Simulation summary

1. V3Th2KO12 in C2/c, no. 15: r2SCAN meta-GGA electron m* at 32° relative to the a–b plane normal 9.2 m_0, electron effective mass at 11° from [10−1] 19 m_0, effective mass of electrons along the crystallographic b axis 27 m_0
2. PaNiSr2O6 in C2/m, no. 12: r2SCAN+U saturation magnetization 0.086 T
3. Ag3Pd2Sr4 in C2/m, no. 12: r2SCAN meta-GGA plasma frequency ω_p 3.05 eV, RMS Fermi velocity 4.48 ×10⁵ m/s, ρ_0λ product 25.5 ×10⁻¹⁶ Ω m², min. plasma freq. 2.03 eV, Drude plasma energy (maximum over directions) 3.62 eV, electrical resistivity times electron mean free path (ρ·λ) for transport along the best axis 18.8 ×10⁻¹⁶ Ω m²
4. In6HfSc in P4/mmm, no. 123: r2SCAN meta-GGA stiffness coefficient c11 110 GPa, stiffness coefficient c12 55.2 GPa, stiffness coefficient c13 55.2 GPa, stiffness coefficient c33 109 GPa, stiffness coefficient c44 19.4 GPa, stiffness coefficient c66 19.8 GPa
5. SnPt3Sr3 in Cmcm, no. 63: r2SCAN meta-GGA density of states at the Fermi level 0.59 per eV per atom
6. copper difluoride in Pbcn, no. 60: r2SCAN meta-GGA E_hull 7 meV atom⁻¹, E_coh 3.71 eV per atom, calculated density 4.95 g/cm^3; vs experiment: CuF2 (P21/c): cohesive energy = 3.55 eV per atom (heats of formation), density = 4.85 g/cm³
7. AlInMg2 in R-3m, no. 166: r2SCAN meta-GGA wavelength of the reflectance dip 690 nm, R at the reflectance dip 71 %
8. PtPd2Sb4 in C2/m, no. 12: r2SCAN meta-GGA formation energy -0.39 eV per atom
9. ScAgSrTe3 in Pnma, no. 62: r2SCAN+rVV10 E_hull 0.0 meV atom⁻¹, E_coh 4.12 eV per atom, calculated density 5.94 g/cm^3, formation energy E_f calculated with spin–orbit coupling (SOC) -1.309 eV per atom
10. LaCa2SbO6 in P2_1/c, no. 14: r2SCAN meta-GGA stiffness coefficient c11 213 GPa, stiffness coefficient c12 106 GPa, stiffness coefficient c13 78.9 GPa, stiffness coefficient c22 245 GPa, stiffness coefficient c23 72.7 GPa, stiffness coefficient c33 211 GPa
11. GaCuMgLa in F-43m, no. 216: r2SCAN meta-GGA CIELAB lightness 81, redness (a*) 2, CIELAB yellow-blue coordinate b* 6, CIELAB chroma C* 7
12. ScYLaTe3 in P2_1/m, no. 11: r2SCAN+rVV10 worst-axis resistivity scaling figure of merit ρ_0 × λ 80.5 ×10⁻¹⁶ Ω m², transport spin polarization 14 %
13. tricalcium diphosphide in P-3m1, no. 164: r2SCAN meta-GGA bandgap (r2SCAN, SOC not included) 1.58 eV
14. Al12Au7Ba2 in P-6, no. 174: r2SCAN meta-GGA number of electrons in occupied 5p states per Ba atom 5.9, barycentre of the filled part of the Ba 5p band referenced to the Fermi energy -13.42 eV, number of electrons in occupied 5d states per Au atom 9.5, barycentre of the filled part of the Au 5d band referenced to the Fermi energy -5.92 eV, number of electrons in occupied 3p states per Al atom 2.3, barycentre of the filled part of the Al 3p band referenced to the Fermi energy -3.85 eV
15. lanthanum magnesium borate in P2_1/c, no. 14: r2SCAN meta-GGA stiffness coefficient c11 229 GPa, stiffness coefficient c12 102 GPa, stiffness coefficient c13 130 GPa, stiffness coefficient c22 272 GPa, stiffness coefficient c23 102 GPa, stiffness coefficient c33 243 GPa
16. C10H16Cl4Se in C2/c, no. 15: r2SCAN+rVV10 B/G ratio 1.77, speed of longitudinal sound waves 3.50 km/s, transverse sound velocity 1.99 km/s, average sound velocity 2.21 km/s, Debye temperature 302 K, minimum lattice thermal conductivity 0.88 W/m·K